Calculated properties

Crystal & Space group & Theory & Bulk modulus [GPa] \\
\hline
Rb2FeRuO6 & R3m & MACE-MPA-0 (machine-learned potential) & 46 \\
CdPb2S6Sn3 & C2/m, no. 12 & DFT (PBEsol) & 53 \\
CHf3N3Zr & Pm-3m, no. 221 & DFT (PBEsol) & 279 \\
Ag2Se & Pnma, no. 62 & r2SCAN meta-GGA & 65 \\